{"formula": "Al2Ga2N3As", "sg": "Cm", "xc": "DFT-PBE", "mean distance from the Al site to its first shell of neighbours [Å]": 2.002}
{"formula": "Cs3ZnCl5", "sg": "I4/mcm", "case": "+1.5% uniaxial strain along [100]", "xc": "HSE06@PBE", "calculated band gap [eV]": 5.85}
{"formula": "Na2ClF", "sg": "P4/mmm", "xc": "DFT (r2SCAN)", "calculated band gap [eV]": 6.13}
{"formula": "Mg2SnSiN4", "sg": "I-4", "case": "-2% biaxial strain in the (001) plane", "xc": "DFT-PBEsol", "hole mass (harmonic mean over directions) [m_e]": 1.186, "energy relative to the unstrained cell [meV/atom]": 4.880, "mean in-plane stress, positive in tension [GPa]": -3.234}
{"formula": "Mg2TiSiO6", "sg": "R3", "xc": "DFT-PBE", "bulk modulus [GPa]": 173}
{"formula": "Sn2PtS2Se4", "case": "isolated sheet", "xc": "HSE06@PBE", "electron affinity [eV]": 4.45}
{"formula": "MgLiP", "sg": "Pnma", "xc": "DFT-PBE", "volume [Å³ per atom]": 15.9}
{"formula": "Y2Sc5N7 (yttrium scandium nitride)", "sg": "Immm", "xc": "DFT-PBEsol", "volume [Å³ per atom]": 12.1}